Task: estimate the LDA+SOC result for cubic MgRu₂Ta (space group Fm3̄m).
Answer: electronic density of states near the Fermi level (within about 0.4 eV) 0.703 states/eV per atom

Task: estimate the PET-OMat-S+D3(BJ) (machine-learned potential) result for monoclinic AgInSTe(010) surface (space group Cc) (4.3 Å slab).
Answer: E_surf 0.42 J m-2

Task: estimate the LDA result for a silver-for-platinum substitution (10-fold site) in orthorhombic MoPt₂Si₃ (space group Pmc2₁) (site fraction 1/8).
Answer: electronic density of states near the Fermi level (within about 0.4 eV) 0.257 states/eV per atom

Q: What does HSE06 give for a neutral Ti vacancy in TiW2Mo4Al (space group R-3m) (32-atom cell, from the pure elements) (remark: doubtful: it includes the strain energy of another functional's geometry)?
A: The formation energy is 4.38 eV.

Q: What does PBEsol give for triclinic C₈Si₄TaZr₃ (space group P1)?
A: The ΔEf is -0.06 eV atom⁻¹.

Task: estimate the HSE06 result for cubic ScZn₂Zr(110) surface (space group Fm3̄m) (7.0 Å slab).
Answer: calculated bandgap 0.00 eV

Task: estimate the PBEsol result for Na substituting for In in PtIn2 (space group Fm-3m) (1 in 16) (remark: doubtful).
Answer: substitutional energy 0.59 eV

Task: estimate the vdW-DF2 result for V2Se (space group P4/nmm).
Answer: electronic density of states near the Fermi level (within about 0.4 eV) 0.779 states/eV per atom